Calculated properties

* Mg2WCu3 (space group P4/mmm), on the lattice of Mg2WRh3: GGA-PBEsol theoretical Eg 0.0 eV
* SrAl2C2 (space group P-3m1), +1.6% biaxial strain in the (0001) plane: HSE06 theoretical Eg 1.2 eV
* magnesium orthogermanate (Mg2GeO4) (space group Fd-3m, #227), pressurized to 6 GPa: GLLB-SC theoretical Eg 6.3 eV [observed: Mg2GeO4 (spinel, Fd-3m): optical gap = 5.1 eV (film, spectroscopic ellipsometry)]
* PdNi4Zn5 (space group P4/mmm, #123): HSE06 theoretical Eg 0.0 eV